ZrPd<sub>6</sub>Ga (No. 123), neutral antisite palladium on the gallium sublattice (PdGa), vs. pure elements, 32 atoms/cell | PET-OMat-S (machine-learned potential) | ΔE<sub>f</sub>: 1.9 eV
Li<sub>5</sub>AlS<sub>4</sub> (No. 11), neutral antisite aluminum on the sulfur sublattice (AlS) (site 2 of 3), vs. pure elements, 40 atoms/cell | SevenNet-l3i5 (machine-learned potential) | ΔE<sub>f</sub>: 5.2 eV
SnPt<sub>2</sub>O<sub>6</sub>, neutral platinum vacancy (VPt) in a sheet, vs. pure elements, 27 atoms/cell | GAM (remark: doubtful: it includes the strain energy of another functional's geometry) | ΔE<sub>f</sub>: 4.0 eV
ordered Ta<sub>0.5</sub>Nb<sub>0.5</sub>W<sub>0.5</sub>Mo<sub>0.5</sub> (No. 216), neutral antisite tungsten on the molybdenum sublattice (WMo), vs. pure elements, 32 atoms/cell | PBEsol | ΔE<sub>f</sub>: 0.2 eV